First-principles data

Calculations on a (100) film of Sc2Al3Ge2 (about 10 Å thick (on the ordered crystal's own axes), with Ga for the outermost Al) with GGA-PBEsol yield a D(E) averaged from about 0.2 eV below to about 0.2 eV above EF of 0.537 states/eV per atom. With r²SCAN, we obtain for the (001) facet of orthorhombic TiNb2Ru6Al3 [Immm] (film thickness 6.5 Å) (remark: doubtful) a D(E) averaged from about 0.2 eV below to about 0.2 eV above EF of 0.612 states/eV per atom.